Simulation summary

HSE gives Cd on the Ga site adjacent to Ge on the Ga site in alpha-gallium nitride (charge +1, spin 1/2, about C1 symmetry, nucleus: N with 3 Ga at 1.94 to 1.95 Å and 1 Cd at 2.27 Å, with the most spin) an isotropic hyperfine parameter A_iso of ¹⁴N of 20.9 MHz, a dipolar hyperfine coupling T of ¹⁴N (A∥ = A_iso + 2T) of 27.4 MHz, a CQ(¹⁴N) of 3.77 MHz, an asymmetry parameter of the electric-field-gradient (EFG) tensor of 0.03, a spin-up minus spin-down electron count in the atom's Voronoi cell of 0.566 electrons and a s-orbital spin population in the atom's PAW sphere of 0.015 electrons.
DD-PBE0 on HSE06 geometries predicts that Y on Al's site next to Zn on Al's site in wurtzite AlN [P63mc] (charge 0, spin 1/2, about Cs symmetry, nucleus: N with 4 Al at 1.85 to 1.91 Å, 2.85 Å from the atom with the most spin, mean of 2 alike) has an isotropic hyperfine parameter A_iso of ¹⁴N of 0.76 MHz, a dipolar hyperfine coupling T of ¹⁴N (A∥ = A_iso + 2T) of 1.45 MHz, a CQ(¹⁴N) of -0.33 MHz and a spin-up minus spin-down electron count in the atom's Voronoi cell of 0.023 electrons.
PBEsol on HSE06 geometries gives C on the N site adjacent to a vacancy on the N sublattice in h-boron nitride [P6₃/mmc] (at the measured lattice, charge +1, spin 1/2, about Cs symmetry, nucleus: N with 3 B at 1.41 to 1.49 Å, 2.5 Å from the atom with the most spin) an isotropic hyperfine parameter A_iso of ¹⁴N of 0.95 MHz, a dipolar hyperfine coupling T of ¹⁴N (A∥ = A_iso + 2T) of 3.32 MHz, a CQ(¹⁴N) of -0.81 MHz and a spin-up minus spin-down electron count in the atom's Voronoi cell of 0.063 electrons.
r2SCAN on HSE06 geometries predicts that Bi on the Si site in beta-silicon nitride (charge 0, spin 1/2, about Cs symmetry, nucleus: N with 2 Si at 1.68 to 1.69 Å and 1 Bi at 2.09 Å, 3.48 Å from the atom with the most spin) (remark: this charge is never the stable one; in a test radical the isotropic part was over 25% off the all-electron value) has an isotropic hyperfine parameter A_iso of ¹⁴N of 40.4 MHz and a dipolar hyperfine coupling T of ¹⁴N (A∥ = A_iso + 2T) of 8.17 MHz.